Simulation summary

Task: estimate the r2SCAN+rVV10 result for polar Pca2₁ ZrO$_2$ containing Tm on 6.25% of cation sites together with compensating O-site vacancies on 1.56% of O sites (cell relaxed to zero stress, single Zr$_{30}$Tm$_2$O$_{63}$ SQS, all units switched together via the tetragonal structure) (remark: not checked against measurements).
Answer: polarization switching barrier 30.0 meV per formula unit, E$_{reversed}$ − E$_{initial}$ (dopants fixed in place) 11.1 meV per formula unit and c-axis spontaneous polarization, half the polarization change on switching 48.5 μC/cm2

Q: What does r2SCAN+rVV10 give for Mg and Hf co-doped wurtzite AlN (16.7% and 16.7% of cation sites, respectively) (Al$_{32}$Mg$_8$Hf$_8$N$_{48}$ SQS (one configuration), (0001) film strained biaxially by -2%, homogeneous +P to -P or reverse switching through the layered hexagonal structure) (remark: not checked against measurements)?
A: The polarization switching barrier is 401.1 meV per formula unit, the E$_{reversed}$ − E$_{initial}$ (dopants fixed in place) is -6.0 meV per formula unit and the c-axis spontaneous polarization, half the polarization change on switching is 128.4 μC/cm2.